With DFT (r2SCAN), we obtain for AgZn3YBa in #9 a ρ_calc of 6.051 g cm⁻³, an average nearest-neighbor distance of 2.766 angstrom, a unit-cell edge length a of 9.411 angstrom, a lattice parameter b of 8.216 angstrom, a c lattice constant of 8.424 angstrom and a lattice parameter β (conventional cell) of 116.7 °.
Calculations on CaAu2Al in R-3m with DFT (r2SCAN) yield a ρ_calc of 8.832 g cm⁻³, an average nearest-neighbor distance of 2.769 angstrom, a unit-cell edge length a of 4.449 angstrom, a c lattice constant of 15.17 angstrom and a mean distance d_avg of the 7 nearest atoms from the Au site of 2.805 angstrom.
With DFT (PBEsol), we obtain for BaCa3Zn2 in P4mm a ρ_calc of 3.417 g cm⁻³, an average nearest-neighbor distance of 3.179 angstrom, a unit-cell edge length a of 3.752 angstrom, a c lattice constant of 13.40 angstrom and a mean distance d_avg of the 13 nearest atoms from the Ba site of 3.795 angstrom.
With rVV10, we obtain for ZnCN2 in R-3m a ρ_calc of 3.971 g cm⁻³, an average nearest-neighbor distance of 1.478 angstrom, a unit-cell edge length a of 3.286 angstrom, a c lattice constant of 14.14 angstrom and a mean distance d_avg of the 2 nearest atoms from the Zn site of 2.203 angstrom.
With DFT (r2SCAN), we obtain for Ag3Au2 in #166 a ρ_calc of 13.75 g cm⁻³, an average nearest-neighbor distance of 2.890 angstrom, a unit-cell edge length a of 2.890 angstrom, a c lattice constant of 35.96 angstrom and a mean distance d_avg of the 12 nearest atoms from the Au site of 2.909 angstrom.
With DFT (r2SCAN), we obtain for CdZnC2N4 in #166 (2/2 SL) a ρ_calc of 4.483 g cm⁻³, an average nearest-neighbor distance of 1.492 angstrom, a unit-cell edge length a of 3.390 angstrom, a c lattice constant of 57.56 angstrom, an average distance d_avg from Cd to the 6 nearest atoms of 2.336 angstrom and an average distance d_avg from Zn to the 6 nearest atoms of 2.228 angstrom.
With DFT (PBEsol), we obtain for PtIrNiV in #47 a ρ_calc of 15.84 g cm⁻³, an average nearest-neighbor distance of 2.602 angstrom, a unit-cell edge length a of 3.609 angstrom, a lattice parameter b of 3.749 angstrom, a c lattice constant of 3.850 angstrom and a mean distance d_avg of the 12 nearest atoms from the Ni site of 2.642 angstrom.
With DFT (r2SCAN), we obtain for Ba2Al3InSe4Te4 in Pm a ρ_calc of 4.557 g cm⁻³, an average nearest-neighbor distance of 2.644 angstrom, a unit-cell edge length a of 6.655 angstrom, a lattice parameter b of 11.96 angstrom, a c lattice constant of 6.792 angstrom and a lattice parameter β (conventional cell) of 119.0 °.
Calculations on TaHf3CN3 in #71 with DFT (r2SCAN) yield a ρ_calc of 13.89 g cm⁻³, an average nearest-neighbor distance of 2.238 angstrom, a unit-cell edge length a of 4.494 angstrom, a lattice parameter b of 4.526 angstrom, a c lattice constant of 9.059 angstrom and a mean distance d_avg of the 6 nearest atoms from the Ta site of 2.265 angstrom.
With hybrid DFT (HSE06), we obtain for CsRbLi4P2 in Pmm2 a ρ_calc of 2.646 g cm⁻³, an average nearest-neighbor distance of 2.742 angstrom, a unit-cell edge length a of 4.340 angstrom, a lattice parameter b of 6.867 angstrom, a c lattice constant of 6.488 angstrom and an average distance d_avg from P to the 6 nearest atoms of 2.529 angstrom.
Calculations on Sn2Cd3ZnSr2Si2 in #5 with DFT (r2SCAN) yield a ρ_calc of 5.901 g cm⁻³, an average nearest-neighbor distance of 2.814 angstrom, a unit-cell edge length a of 6.589 angstrom, a lattice parameter b of 11.29 angstrom, a c lattice constant of 6.594 angstrom and a lattice parameter β (conventional cell) of 90.06 °.
Calculations on Al6RuTi in #123 with DFT (r2SCAN) yield a ρ_calc of 4.349 g cm⁻³, an average nearest-neighbor distance of 2.697 angstrom, a unit-cell edge length a of 3.956 angstrom, a c lattice constant of 7.582 angstrom and a mean distance d_avg of the 12 nearest atoms from the Ru site of 2.708 angstrom.
Calculations on NbTl2KSe4 in #121 with DFT (r2SCAN) yield a ρ_calc of 5.594 g cm⁻³, an average nearest-neighbor distance of 2.730 angstrom, a unit-cell edge length a of 7.941 angstrom, a c lattice constant of 8.066 angstrom and a mean distance d_avg of the 14 nearest atoms from the K site of 3.770 angstrom.
Calculations on InNb3 in #194 with DFT (r2SCAN) yield a ρ_calc of 8.626 g cm⁻³, an average nearest-neighbor distance of 2.897 angstrom, a unit-cell edge length a of 6.011 angstrom, a c lattice constant of 4.842 angstrom and a mean distance d_avg of the 12 nearest atoms from the Nb site of 2.984 angstrom.
Calculations on Ni2YBaSi2 in #99 with DFT (PBEsol) yield a ρ_calc of 5.477 g cm⁻³, an average nearest-neighbor distance of 2.556 angstrom, a unit-cell edge length a of 4.035 angstrom, a c lattice constant of 7.445 angstrom and a mean distance d_avg of the 9 nearest atoms from the Y site of 2.934 angstrom.
Calculations on In2GaP3 in #44 with DFT (PBEsol) yield a ρ_calc of 4.619 g cm⁻³, an average nearest-neighbor distance of 2.420 angstrom, a unit-cell edge length a of 4.043 angstrom, a lattice parameter b of 12.15 angstrom, a c lattice constant of 5.743 angstrom and a mean distance d_avg of the 4 nearest atoms from the In site of 2.536 angstrom.